Within HSE06, KO6RbU2 (Fm-3m) (+2% uniaxial deformation along [111]) (remark: doubtful: the result may have an error that comes from the set-up or the analysis) is found to have a photon energy at which the absorption coefficient reaches 10 μm⁻¹ of 6.083 eV, a reflectance R at λ = 589 nm of 11.23 %, a refractive index at a wavelength of 589 nm of 2.008, a 589 nm extinction coefficient of 0.000, a refractive index at a wavelength of 193 nm of 2.784 and a 193 nm extinction coefficient of 0.461.